First-principles data

Task: estimate the HSE06 result for Cu3Al [P63/mmc] (remark: doubtful: it includes the strain energy of another functional's geometry).
Answer: formation enthalpy -0.2 eV per atom
Measurements on Cu3Al (phase not stated) find a formation enthalpy of -16.8 kcal/mol (298 K).

Q: What does rev-vdW-DF2 give for the AlCuPt (11-20) surface [P-3m1] (4.2 Å film) (remark: doubtful: it includes the strain energy of another functional's geometry)?
A: The γ_surf is 1.6 J m⁻².

Q: What does r²SCAN give for a neutral Vac_Si center in GdSiO [C2/m] (24-atom cell, from the pure elements)?
A: The defect formation energy is 2.4 eV.

Q: What does optPBE-vdW give for the AgScSe2 (010) surface [P2_12_12_1] (9.8 Å film)?
A: The γ_surf is 0.6 J m⁻².

Task: estimate the N12 result for a W_Hf center in 1T-HfTe2 (1 in 9).
Answer: DOS within ~0.4 eV of E_F 0.406 states/eV per atom

Q: What does r²SCAN give for a neutral I vacancy (site 1 of 3) in Na4LiI5 [R-3m] (30-atom cell, from the pure elements)?
A: The defect formation energy is 4.0 eV.

Q: What does PBEsol give for a Bi_Si center (site 1 of 4) in TiSi2C3 [Cm] (1 in 16)?
A: The substitution energy is 4.5 eV.

Task: estimate the HSE06 result for HfU3N4 [Pm-3m].
Answer: calculated band gap E_g 0.0 eV